Calculated properties

At the level of a mean-field microkinetic model on optB88-vdW//rev-vdW-DF2 (worse than guessing on published processes), thermal ALD of ZrSi₂ on Si-terminated ZrSi₂(021) (setting with c < a < b) by sequential exposure to Zr(N(CH₃)₂)4 and then Si₂H₆ (doses: 10 Pa for 2 s then 100 Pa for 10 s, with 5 s purges) (remark: this model missed its lab check; growth from the precursor alone may be false; the model has no sink for the precursor's carbon, so any that stays limits growth; self-limited growth, with solid SiC favoured) shows a net Si growth per cycle (200 °C) of 1.1 atoms/nm² and a net Zr growth per cycle (200 °C) of 0.54 atoms/nm².

At the level of a mean-field microkinetic model on optB88-vdW//rev-vdW-DF2 (worse than guessing on published processes), thermal ALD of TiSi2 on Si/Ti-terminated C54-TiSi2(131) (axes a < b < c) from TiI4, then SiH4 (doses: 10 Pa for 2 s then 100 Pa for 10 s, with 5 s purges) (remark: this model missed its lab check; some by-products' volatility is assumed; saturation is unsure, as dense layers rebuild the surface; self-limited growth) shows a net Si growth per cycle (300 °C) of 0.37 atoms/nm², a net Ti growth per cycle (300 °C) of 0.18 atoms/nm², a net Si growth per cycle (400 °C) of 4.5 atoms/nm² and a net Ti growth per cycle (400 °C) of 2.2 atoms/nm².

At the level of a mean-field microkinetic model on optB88-vdW//rev-vdW-DF2 (worse than guessing on published processes), MoI₄/SiH₃CH₃ thermal ALD of Mo₃Si (MoI₄ dosed first) on Si-terminated Mo₃Si(110) (doses: 10 Pa for 2 s then 100 Pa for 10 s, with 5 s purges) (remark: this model missed its lab check; growth from the precursor alone may be false; saturation is unsure, as dense layers rebuild the surface; self-limited growth, off the film's composition, with solid C favoured) shows a net Si growth per cycle (100 °C) of 0.00 atoms/nm².

According to a mean-field microkinetic model on r²SCAN+rVV10//rev-vdW-DF2 (worse than guessing on published processes), thermal ALD of Ti5Si3 on Si/Ti-terminated Ti5Si3(0001) from Ti(N(CH3)2)2Cl2, then SiH3Cl (doses: 10 Pa for 2 s then 100 Pa for 10 s, with 5 s purges) (remark: this model missed its lab check; growth from the precursor alone may be false; the model has no sink for the precursor's carbon, so any that stays limits growth; no growth of Ti5Si3, with solid SiC favoured; that may be false, as this functional puts deposition too far uphill; the precursor alone deposits more if its residues can form a compound; not yet steady) has a net Si growth per cycle (400 °C) of 0.045 atoms/nm² and a net Ti growth per cycle (400 °C) of 0.022 atoms/nm².